Simulation summary

the Ag3AuS2 (0001) surface (R32) (thickness t = 8.2 Å) was studied in DFT (LDA), where its mean nearest-neighbour (NN) spacing equals 2.323 angstrom, its film thickness measured between the outermost atomic centers equals 7.634 angstrom and its minimum distance between any two atoms equals 2.279 angstrom.